r²SCAN+rVV10 predicts that one Ar atom in non-crystalline HfSiO4 (remark: not checked against measurements; a learned potential made the glass; in some cells the top is approximate, as no saddle converged) has a barrier to permeation (highest point of the easiest path through the glass, relative to the free gas, median over 5 cells) of 2.02 eV, a barrier to permeation with zero-point energy (highest point of the easiest path through the glass, relative to the free gas, median over 5 cells) of 2.05 eV, a barrier to diffusion (highest point of the easiest path through the glass, relative to the lowest site, median over 5 cells) of 2.00 eV and a barrier to diffusion with zero-point energy (highest point of the easiest path through the glass, relative to the lowest site, median over 5 cells) of 2.00 eV. ωB97M-V without VV10//ωB97X-D3(BJ) gives gaseous InCl2(SMe) (name: dichloro(methanethiolato)indium) a dipole moment of 2.55 D.